First-principles data

## sapphire (Al2O3), Mn_Al, charge 0, spin 2, about C1 symmetry, nucleus: O with 3 Al at 1.83 to 1.94 Å and 1 Mn at 1.96 Å, 1.96 Å from the atom with the most spin
r²SCAN on HSE06 geometries results
remark: in a test radical the isotropic part was over 25% off the all-electron value
isotropic hyperfine parameter a for ¹⁷O: -11.1 MHz
anisotropic ¹⁷O hyperfine coupling constant b (A∥ = a + 2b): -1.15 MHz

## monoclinic HfO2 [P21/c], Cu_i-Ba_Hf associate, charge 0, spin 1/2, about C1 symmetry, nucleus: O with 1 Cu at 1.91 Å, 2 Hf at 2.11 to 2.13 Å and 1 Ba at 2.55 Å, 1.91 Å from the atom with the most spin
DD-PBE0 on HSE06 geometries results
isotropic hyperfine parameter a for ¹⁷O: -28.1 MHz
anisotropic ¹⁷O hyperfine coupling constant b (A∥ = a + 2b): -17.0 MHz
nuclear quadrupole coupling constant of ¹⁷O: 4.94 MHz
net unpaired spin inside the atomic Voronoi polyhedron: 0.095 electrons

## monoclinic ZrO2, Sr_Zr-Ge_Zr associate, charge -1, spin 1/2, about C1 symmetry, nucleus: O with 1 Ge at 1.85 Å, 1 O at 2.12 Å, 1 Zr at 2.17 Å and 1 Sr at 2.54 Å, 2.12 Å from the atom with the most spin
r²SCAN on HSE06 geometries results
remark: this charge is never the stable one; in a test radical the isotropic part was over 25% off the all-electron value
isotropic hyperfine parameter a for ¹⁷O: -86.7 MHz
anisotropic ¹⁷O hyperfine coupling constant b (A∥ = a + 2b): -74.9 MHz